Calculated properties

Crystal & Space group & Case & Functional & Remark & Result \\
\hline
In4Ga2Bi3 & P-1 & - & r²SCAN+rVV10 & - & DOS at E_F with SOC 0.36 per eV per atom \\
Mg6Pd2Au & P-3m1 & - & r2SCAN meta-GGA & - & Mg–Au nearest-neighbor distance 2.65 Å; Mg–Pd nearest-neighbor distance 2.70 Å \\
CaEu2OsO6 & P21/c & - & r2SCAN meta-GGA & - & m(Eu) 6.30 Bohr magnetons; m(Os) -1.37 Bohr magnetons \\
Sb4As3 & R-3m & 121Sb Mössbauer spectrum & r²SCAN+rVV10 & - & average Mössbauer isomer shift (IS) referenced to InSb -2.82 mm/s \\
MnPd4Au & Cmmm & - & r2SCAN meta-GGA & - & formation energy per atom -0.3 eV atom⁻¹ \\
SrCa2LaIr & P4/mmm & - & r2SCAN meta-GGA & metallic, and in good metals electrons carry most of the heat & K/G 1.83; P-wave velocity V_P 3.69 km s⁻¹; shear wave velocity 2.07 km s⁻¹; average acoustic velocity 2.30 km s⁻¹; Debye temperature θ_D 206 K; minimum lattice thermal conductivity κ_min 0.39 W/m·K \\
HfCuAl & Imm2 & - & r2SCAN meta-GGA & - & DOS at the Fermi level 0.49 per eV per atom \\
Sc3Hf2Al3 & Immm & - & r2SCAN meta-GGA & - & principal EFG component V_zz at the Hf site -13.9 ×10²¹ V/m²; asymmetry parameter of the electric field gradient at Hf 0.28; Hf NQCC (absolute value) 1132 MHz; Hf NQR frequency ν_NQR (highest line) 241 MHz \\
TaFeIrPt & Pmmm & - & r2SCAN meta-GGA & - & avg. Im ε_inter for λ from 800 to 2500 nm 21 \\
Ta2Ir2SnSi & Pm & - & r2SCAN meta-GGA & - & E_hull 47 meV/atom; cohesive energy 7.05 eV atom⁻¹; ρ 13.34 g/cm³; SOC-corrected formation energy -0.709 eV atom⁻¹ \\
ScNbRuRh & F-43m & - & r2SCAN meta-GGA & - & Nb–Ru nearest-neighbor distance 2.75 Å; Sc–Rh nearest-neighbor distance 2.75 Å \\
Ce3NiSiS7 & P63 & - & r2SCAN meta-GGA & - & μ_0M 0.090 T; Fermi-level spin polarization 100 % \\